* (-111) face of β-ZrF4, reaction ZrBr3* + F* + HBr(g) → ZrBr4* + HF(g) at a top Zr atom (originally bonded to 6 F), 1.80 nm² supercell: RPBE//r2SCAN+rVV10 (remark: not checked against measurements; a state may be metastable) reaction energy for uptake of the ligand 1.41 eV
* theta-alumina (space group #12), K_i migration, path: the lowest for long-range travel along one line, charge +1: HSE06 hybrid DFT (remark: not checked against measurements) Em 0.77 eV, pressure derivative of the migration barrier, dE_m/dP 2.0 Å^3, strain derivative of the migration barrier for biaxial strain in the (001) plane (tensile positive) -363 meV/%, strain coefficient of the migration energy under uniaxial tension along [100] -123 meV/%
* gas-phase ligand exchange Ru(acac)2(CO)2 + AlCl3 → Ru(acac)Cl(CO)2 + Al(acac)Cl2, acac: acetylacetonate: r2SCAN-D4//ωB97X-D3(BJ) (ωB97X-V for some structures) (remark: not checked against measurements) 298 K enthalpy of the transition structure for elementary step 1 of 2 on the singlet PES relative to infinitely separated reactants -86.4 kJ mol⁻¹
* reaction Ru(C2H5)Cp(CO)2* + O* → Ru(C2H5)(CO)2* + cyclo[CH(O)CHCHCHCH]* on Ru(0001) precovered with 5.0 O per nm², supercell area of 1.59 nm²: r2SCAN+rVV10//rev-vdW-DF2 (remark: the same calculation in rev-vdW-DF2 missed its lab check on clean surfaces' barriers; the barrier may be too high, as the path starts above the reactants' lowest state; only an estimate, as no saddle converged; the clean surface's cell may differ in width; the clean surface's value is doubtful) ΔETS relative to the clean surface (gas-phase reference for both) 1.37 eV